formula, space group, system, observed, functional, result
tetragonal WYO4, I41/a, -, -, DFT (r2SCAN), cell parameter a 5.226 Å; c 10.96 Å; theoretical density 7.469 g/cm³; average nearest-neighbour interatomic distance 1.936 Å; shortest W–neighbor distance in the first coordination shell 1.863 Å; longest W bond length in the first coordination shell 1.863 Å
HfZrV6Ge4, Amm2, +1.2% biaxial strain in the (001) plane, -, r2SCAN+D3(BJ), calculated bandgap 0.00 eV
hexagonal Hg3Ir2Sc3, P-62m, -, -, DFT (r2SCAN), electronic DOS in a window of about ±0.2 eV centered on the Fermi energy 0.581 states/eV per atom; Voigt–Reuss–Hill shear modulus 43.28 GPa; Hill-averaged Young's modulus 115.0 GPa; elastic stiffness coefficient c11 173.3 GPa; elastic stiffness coefficient c12 100.4 GPa; elastic stiffness coefficient c13 71.68 GPa
cubic Nb, Im-3m, -, "band gap 0 eV (a metal, no gap)", LDA+SOC, calculated bandgap 0.00 eV